Simulation summary

## non-crystalline HfO2 with 6.7 F atoms per square nanometre, reaction HfH2* + F* + SiH4(g) → HfH3* + SiH3F(g) at a top Hf atom (originally bonded to 5 F and 1 O), 1.19 nm² surface cell
ωB97M-V//r²SCAN+rVV10 results
remark: not checked against measurements; one patch of a glass that a learned potential made; the surface is metastable, as it has a lower form
energy of reaction for ligand uptake: 0.94 eV